First-principles data

Formula  Space group  Method  Computed band gap Eg [eV]  lab value
Mo2ZrO8  C2/m  GW (G₀W₀@r2SCAN)  4.85  -
Mo3TlSe3  P63/m  HSE06  0.00  band gap = 0 eV (Fe3Te3Tl type, a metal, no gap)
Np2UK2Te6  C2/m  HSE06  1.23  -
LiAgPo  F-43m  HSE06  0.46  -
HfFeBa2O6  Fm-3m  HSE06  0.00  -
Ca3Sc2Bi4  C2/m  HSE06  0.00  -
RbBeMnS3  Cmcm  HSE06  1.18  -
CdCa3Se4  P4/mmm  r2SCAN+rVV10  1.53  -
GeHSe  Immm  HSE06  1.27  -
Sr4Ga3Si  Pmm2  r2SCAN  0.00  -
C8H7BrO2Ru  P-1  HSE06  3.74  -
HfMnMgS4  Imma  HSE06  1.28  -
PdLaAs  P-6m2  r2SCAN  0.00  -
NaMgIn(SO4)3  R3c  r2SCAN  4.60  -
RbAsP2O8  P-3  r2SCAN  4.23  -
PuCe2O6  P-3m1  HSE06  2.47  -
Sr3N2  C2/m  HSE06  1.59  -
K2Rh2NpSe6  C2/m  HSE06  1.65  -
Hf2ZnNa2Se6  C2/m  HSE06  1.78  -
Fe2RaSe4  I4/m  HSE06  1.88  -
K3NpO6H2  Pccn  r2SCAN  1.64  -
GaHSe  Cm  r2SCAN+rVV10  2.40  -
CrCa2N3  C2/c  HSE06  1.37  -
GaNi14P  P4/mmm  HSE06  0.00  -
Al2MnTe4  I-4  r2SCAN+rVV10  1.88  -
MnH10C8O12  P-1  HSE06  3.86  -
ordered W0.5Mo0.5TeS  P-6m2  HSE06  0.13  -
Na2Mn2SiSe6  C2/m  HSE06  0.00  -
Pt19Ge12  C2  r2SCAN  0.00  -
KZn2UCl8  R-3  HSE06  3.23  -
AcSrAsSe  R3m  HSE06  1.50  -
BiAg2Sr2As  P-6m2  HSE06  0.00  -